First-principles data

With PBEsol, we obtain for Ti<sub>2</sub>Si<sub>3</sub>C<sub>5</sub> (space group P3m1, trigonal) (remark: without LO-TO splitting) a highest phonon wavenumber at q = 0 (without LO–TO splitting) of 849 1/cm.